optB86b-vdW on r²SCAN geometries predicts that Au solute in pentatitanium trisilicide (P6$_3$/mcm) (chemical-potential range limited by precipitation of the pure elements or by vacancies forming spontaneously, without other compounds as competing phases) (remark: the same calculation in r2SCAN missed its lab check) has an equilibrium E$_a$ for Ti-vacancy-assisted diffusion from the ground-state site, Ti-rich of 6.98 eV and an equilibrium activation energy Q for diffusion via Ti vacancies in the Si-rich limit, measured from its lowest-energy site of 3.98 eV.

PBEsol on r²SCAN geometries predicts that Au solute in dititanium nitride (P4$_2$/mnm) (chemical-potential range limited by precipitation of the pure elements or by vacancies forming spontaneously, without other compounds as competing phases) (remark: the same calculation in r2SCAN missed its lab check; this route is in doubt) has an equilibrium E$_a$ for Ti-vacancy-assisted diffusion from the ground-state site, Ti-rich of 5.20 eV and an equilibrium activation energy Q for diffusion via Ti vacancies in the N-rich limit, measured from its lowest-energy site of 2.78 eV.

r²SCAN predicts that Ru solute in titanium(III) nitride (Fm$\bar{3}$m) (chemical-potential range limited by precipitation of the pure elements or by vacancies forming spontaneously, without other compounds as competing phases) (remark: this method missed its lab check) has an equilibrium E$_a$ for Ti-vacancy-assisted diffusion from the ground-state site, Ti-rich of 5.55 eV, an equilibrium activation energy Q for diffusion via N vacancies in the Ti-rich limit, measured from its lowest-energy site of 4.00 eV, an equilibrium activation energy Q for diffusion via Ti vacancies in the N-rich limit, measured from its lowest-energy site of 3.34 eV and an equilibrium E$_a$ for N-vacancy-assisted diffusion from the ground-state site, N-rich of 10.64 eV.